First-principles data

Formula; Functional; Remark; Bond dissociation energy (BDE) at 0 K [eV]
RuH2(CO)(g) dissociating to RuH2(g) and CO(g); ωB97M-V//ωB97X-D3(BJ); not checked against measurements; 2.19
dissociation of SbO2Br into SbO2 and Br in the gas phase; r2SCAN-D4//ωB97X-D3(BJ); not checked against measurements; 2.10